Computed values

Formula & Symmetry & System & Method & Volume [Å³/atom] \\
\hline
orthorhombic CoVS4 & Cmmm, orthorhombic & - & SevenNet-0 (machine-learned potential) & 15.8 \\
rhombohedral CdZn4S5 & R3m, rhombohedral & -1.2% (10-10) biaxial strain & MACE-MPA-0 (machine-learned potential) & 21.0 \\